| Crystal | Symmetry | Case | Theory | Result | experiment |
|---|---|---|---|---|---|
| Ni2B | I4/mcm | - | r2SCAN meta-GGA | formation energy -0.29 eV per atom | formation enthalpy -63.8 kJ/mol (tetragonal, 298 K) |
| CuIrNi | P3m1 | - | DFT (PBE) | atomic volume 12.8 A^3/atom | - |
| Cl2INa3 | P-3m1 | Se substitutional on I, substituted fraction x = 1/4 | RPBE+D3 | calculated largest energy gap near the Fermi level 2.689 eV; calculated HOMO-LUMO energy gap ΔE_HL 0.000 eV | - |
| ordered Hf0.5Zr0.5O2(010) | Pmmn | 3.6 Å thick film | HSE03 | calculated minimum direct band gap 5.025 eV | - |